Simulation summary

formula; symmetry; theory; formation energy [eV/atom]
cobalt rhodium silicide CoRh₃Si₈; Pm3̄m; PBEsol; -0.6
lithium zinc silicide Li₂ZnSi; F4̄3m; LDA; -0.3